According to MACE-MPA-0 (machine-learned potential), tellurium-site antimony (next to 1 Ti and 2 Zr) in ordered Hf$_{0.25}$Zr$_{0.5}$Ti$_{0.25}$Te$_{2}$ (P2/m, monoclinic) (1-in-16 replacement) (remark: doubtful: it includes the strain energy of another functional's geometry) has a substitution energy of 1.3 eV.
At the r²SCAN level, sulfur-site chlorine (site 2 of 6) in AgP$_{2}$BiS$_{6}$ (P$\bar{1}$, triclinic) (1-in-24 replacement) shows a substitution energy of 0.7 eV.
At the r²SCAN level, magnesium-site iridium in geikielite (MgTiO$_{3}$) (1-in-8 replacement) shows a substitution energy of 7.3 eV.
At the PBEsol level, palladium-site nickel in Pd$_{6}$Cu$_{2}$B (Fm$\bar{3}$m, cubic) (1-in-24 replacement) shows a substitution energy of 0.4 eV.
According to r²SCAN, cobalt-site rhenium in Co$_{3}$Si (P6$_{3}$/mmc, hexagonal) (1-in-18 replacement) has a substitution energy of 0.5 eV.
At the SevenNet-0 (machine-learned potential) level, Cd substituting for Cu in MgCu2GeTe4 (I-42m) (1 in 8) shows a substitution energy of -0.6 eV.
At the PET-MAD-S 1.6 (machine-learned potential) level, niobium-site tantalum in Ti$_{2}$NbRuAl$_{4}$ (Pmmm, orthorhombic) (1-in-4 replacement) shows a substitution energy of 0.2 eV.
According to PBEsol, selenium-site antimony in wurtzite MgSe (1-in-24 replacement) has a substitution energy of 3.5 eV.
At the SevenNet-l3i5 (machine-learned potential) level, gold-site silver in HfAuIn (P$\bar{6}$m2, hexagonal) (1-in-12 replacement) shows a substitution energy of 0.5 eV.
At the PBEsol level, Pb substituting for Ru in L12 NbRu3 (Pm-3m) (1 in 24) (remark: doubtful) shows a substitution energy of 0.8 eV.
At the PBEsol level, phosphorus-site carbon in ZrP$_{2}$S$_{6}$ (P4$_{2}$/m, tetragonal) (1-in-8 replacement) shows a substitution energy of 2.5 eV.
According to PBEsol, Mn substituting for Ti in Ti3IrPdIn3 (P-6) (1 in 9) has a substitution energy of 1.4 eV.
At the rev-vdW-DF2 level, Hf substituting for Sb in rhombohedral Sb (R-3m) (1 in 54) (remark: doubtful: it includes the strain energy of another functional's geometry) shows a substitution energy of 0.9 eV.
According to r²SCAN, tantalum-site scandium (site 2 of 3) in TiTa$_{5}$Al$_{2}$C$_{4}$ (P$\bar{3}$m1, trigonal) (1-in-20 replacement) has a substitution energy of -0.2 eV.
At the r²SCAN level, carbon-site phosphorus in Ta$_{3}$Al$_{2}$C (P4$_{1}$32, cubic) (1-in-4 replacement) (remark: doubtful) shows a substitution energy of 0.9 eV.
At the r²SCAN level, hafnium-site tantalum in HfZr$_{2}$Cu (P4/mmm, tetragonal) (1-in-8 replacement) shows a substitution energy of 0.4 eV.
According to HSE06, Cu substituting for Mn in CsLiMnTe2 (I-4m2) (1 in 5) (remark: not the ground state; doubtful: it includes the strain energy of another functional's geometry) has a substitution energy of 1.9 eV.
According to optPBE-vdW, silicon-site arsenic in ZrPd$_{2}$Si$_{2}$ (I4/mmm, tetragonal) (1-in-10 replacement) (remark: doubtful: it includes the strain energy of another functional's geometry) has a substitution energy of 0.6 eV.
According to HSE06, arsenic-site nickel in SrFe$_{2}$NAs (Cmcm, orthorhombic) (1-in-6 replacement) (remark: doubtful: it includes the strain energy of another functional's geometry) has a substitution energy of -17.6 eV.
According to SCAN, sulfur-site tellurium (site 2 of 3) in TiS$_{3}$ (P2$_{1}$/m, monoclinic) (1-in-24 replacement) (remark: doubtful: it includes the strain energy of another functional's geometry) has a substitution energy of 0.8 eV.
At the PBEsol level, bismuth-site germanium in Ba$_{3}$BiO (Pm$\bar{3}$m, cubic) (1-in-8 replacement) (remark: doubtful) shows a substitution energy of 0.9 eV.
According to PET-OMAD-S (machine-learned potential), bismuth-site cadmium in BiInS$_{3}$ (Pnma, orthorhombic) (1-in-8 replacement) has a substitution energy of 0.6 eV.
At the HSE06 level, phosphorus-site arsenic (site 1 of 2) in BaGe$_{7}$P$_{12}$ (R$\bar{3}$, rhombohedral) (1-in-24 replacement) (remark: doubtful: it includes the strain energy of another functional's geometry) shows a substitution energy of 0.1 eV.
According to r2SCAN+rVV10, Cd substituting for Ga (site 6 of 8) in Ga4P3As (R3m) (1 in 24) has a substitution energy of 1.6 eV.
According to r²SCAN, bismuth-site tellurium in α-BiFeO$_{3}$ (1-in-6 replacement) (remark: doubtful) has a substitution energy of 2.0 eV.
According to MS0, iron-site manganese in Fe$_{2}$TlS$_{2}$ (I4/mmm, tetragonal) (1-in-10 replacement) (remark: doubtful: it includes the strain energy of another functional's geometry) has a substitution energy of -0.1 eV.
According to HSE06, silicon-site antimony (3-fold site) in La$_{2}$CuSi$_{2}$ (C2/m, monoclinic) (1-in-12 replacement) has a substitution energy of -0.4 eV.
At the r²SCAN level, Ni substituting for Pt (site 1 of 2) in Ba6Pt2PdAu (R3) (1 in 6) shows a substitution energy of 2.4 eV.
According to vdW-DF2, sulfur-site phosphorus in Ag$_{3}$VSSe$_{3}$ (R3m, rhombohedral) (1-in-4 replacement) (remark: doubtful) has a substitution energy of 1.4 eV.
At the r²SCAN level, fluorine-site chlorine (5-fold site) in Fr$_{4}$TlF$_{5}$ (I4, tetragonal) (1-in-15 replacement) shows a substitution energy of 1.8 eV.
According to PET-OMAD-S (machine-learned potential), selenium-site phosphorus (site 1 of 2) in MgScSe$_{2}$ (R3m, rhombohedral) (1-in-14 replacement) has a substitution energy of 0.7 eV.
According to HSE06+D3(BJ), barium-site yttrium in BaH$_{5}$O$_{3}$Cl (P4/nmm, tetragonal) (1-in-4 replacement) (remark: doubtful: it includes the strain energy of another functional's geometry) has a substitution energy of 2.9 eV.